Calculated properties

Calculations on the band of the antisymmetric Si-C stretch of CH3 bonded to Si (mixed with the Al-O stretch of OH bonded to two Al; rock of CH3 bonded to Si; 2 modes per cell) at the reacting site after the step O-H* + SiMe3(NMe2) → O-SiMe3* + HNMe2 on hydroxylated α-Al2O3(0001), with 15.3 bridging OH per nm² (1.4 nm² cell) with rev-vdW-DF2 (remark: not checked against measurements; the product may have lower forms) yield an infrared intensity I<sub>⊥</sub> (per cell, field perpendicular to the surface plane) of 9.9 km/mol.

With LAK on r²SCAN geometries, we obtain for an O atom (bonded to 2 In and 2 Ga at 1.94 to 2.36 Å) in amorphous In-Ga-O with In:Ga = 2:1 (sample 4, generated by quenching, no defect introduced) (remark: such values missed their lab check; a learned potential made the glass; the sign means little, as η is near 1) a C_Q (e²qQ/h) of ¹⁷O of 2.49 MHz.

Calculations on scandium incorporated on the tantalum sublattice in tantalum disilicide (TaSi<sub>2</sub>) (space group P6<sub>2</sub>22) with DFT-r2SCAN (remark: not checked against measurements) yield a defect formation energy of dissolved Sc, chemical potentials fixed by bulk Sc and bulk Ta of 0.24 eV.

Calculations on a pair made of magnesium incorporated on the hafnium sublattice and a hydrogen interstitial in hafnium(IV) oxide (HfO<sub>2</sub>) (space group Pca2<sub>1</sub>) (charge -1, C1 symmetry, local vibrational mode: the highest of 2, mainly a stretch of O-H) with RPBE at r²SCAN's lattice yield a harmonic wavenumber of 3563 cm⁻¹.

With HISS, we obtain for interstitial O near the SiO<sub>2</sub>/Si<sub>0.75</sub>Ge<sub>0.25</sub>(001) interface, with Si<sub>0.75</sub>Ge<sub>0.25</sub> strained to match Si (located 1.9 Å inside the amorphous SiO<sub>2</sub> layer from interface 1, coordinated by 1 Ge + 2 Si at charge +1 and by 2 Si at charge -2) (remark: one site in one model; not converged with the cell's size; the same calculation in HSE06 missed its lab check) a disproportionation energy U_eff for 2 D^q → D^(q+1) + D^(q−1), q = -1 of -0.90 eV.

With HSE06 ΔSCF on r²SCAN+rVV10 geometries, we obtain for a Cl atom (in Cl4Ta; bonded to Ta, and to Zn of the surface; one of 2 alike) of reacted TaCl5 (split into Cl4Ta (on F, O and Zn) and Cl (on Zn)) on fluorinated wurtzite ZnO(10-10) with 11.9 F per nm² (0.75 nm⁻² coverage) (remark: not checked against measurements; the surface is metastable, as it has a lower form; other products may be lower) a core-level Cl 2p3/2 binding-energy shift relative to Cl bonded to Ta in gaseous TaCl<sub>5</sub>, a mean over 5 such atoms of 0.24 eV.

With DFT-r2SCAN, we obtain for an O atom (bonded to 4 Zn; 3.87 Å from the defect) at interstitial H (charge +1; as a hydroxyl; nearest metals Zn at 2.5 Å, Ga at 2.5 Å, Zn at 2.5 Å, Zn at 2.6 Å and Zn at 2.7 Å) in amorphous Ga-Zn-O with Ga:Zn = 1:5 (remark: such values missed their lab check; a learned potential made the glass) a C_Q (e²qQ/h) of ¹⁷O of -2.02 MHz and a quadrupolar asymmetry parameter η<sub>Q</sub> of 0.84.

With HSE06 on r²SCAN geometries, we obtain for an O atom (bonded to 2 Ga and 1 Zn; to 3 Ga without the defect; 3.99 Å from the defect) at interstitial H (charge -1; as a hydroxyl; nearest metals Zn at 2.2 Å, Zn at 2.3 Å, Zn at 2.4 Å, Zn at 2.5 Å and Zn at 2.8 Å) in amorphous Ga-Zn-O with Ga:Zn = 1:1 (remark: such values missed their lab check; a learned potential made the glass; metals trap two of the electrons; includes a lasting rearrangement of the glass) a C_Q (e²qQ/h) of ¹⁷O of -4.56 MHz.